First-principles data

| Crystal | Space group | Case | experiment | Functional | Remark | Conduction-band effective mass [m0] |
|---|---|---|---|---|---|---|
| TaNbP2O10 | P4mm, tetragonal | - | - | PW91 | - | 1.47 |
| BaSrCu4O4 | I-4m2, tetragonal | - | - | WC | - | 0.36 |
| Cs2KGaCl6 | F-43m | - | - | PBEsol | - | 0.48 |
| InS | P6_3/mmc, hexagonal | - | InS (orthorhombic, Pnnm): electron mass 0.4 m_e | rev-vdW-DF2 | - | 0.13 |
| RbAlO2 | Pna2_1, orthorhombic | - | - | r2SCAN | - | 0.39 |
| Sb2OS2 | C2/m, monoclinic | two-dimensional structure, 2 layers | - | optB88-vdW | - | 0.97 |
| Li2TaNbO6 | I4mm, tetragonal | - | - | r2SCAN | doubtful | 0.49 |
| ordered Ga0.5Al0.5Te | P3m1, trigonal | - | - | PBE+D3(BJ) | - | 0.30 |
| Ba6N2BiSb | P-6m2, hexagonal | - | - | RPBE | - | 0.21 |
| GaAl3SbAs3 | Amm2, orthorhombic | - | - | r2SCAN | - | 0.09 |
| GeWO5 | Cm | - | - | r2SCAN | - | 1.49 |
| HfZrO4 | P21/c | - | - | LDA | doubtful | 0.73 |
| delta-GaSe | P6_3mc, hexagonal | - | GaSe (phase not stated): electron mass 0.3 m_e (along c, direct-gap conduction band minimum) | r²SCAN+D3(BJ)-ATM | - | 0.15 |
| In5AlTe6 | - | two-dimensional structure | - | r2SCAN | - | 0.39 |
| orthorhombic-II ZrO2 | - | - | - | r2SCAN | - | 1.16 |
| CuAgAl2S4 | I-4, tetragonal | - | - | LDA | - | 0.19 |
| MgCd3S2Te2 | R3m, rhombohedral | - | - | PBE | doubtful: the gap is so narrow that the bands may be inverted | 0.10 |
| chalcopyrite CdGeP2 | I-42d, tetragonal | - | - | PBEsol | - | 0.08 |
| Li2Al2Si3GeO12 | P1 | - | - | PBE | - | 0.52 |
| GaAl3B2As5P | Cm, monoclinic | - | - | PBE | doubtful: the gap is so narrow that the bands may be inverted | 0.27 |
| Na3Ag5Se4 | P-43m, cubic | - | - | LAK | - | 0.07 |
| Pb6Te2SSe3 | Cm, monoclinic | - | - | revTPSS | doubtful: the gap is so narrow that the bands may be inverted | 0.16 |
| LiSbTiSnO6 | R3, rhombohedral | - | - | LDA+U | - | 1.01 |
| ordered Ta0.5Nb0.5N | Pc, monoclinic | - | - | PBE | doubtful | 0.50 |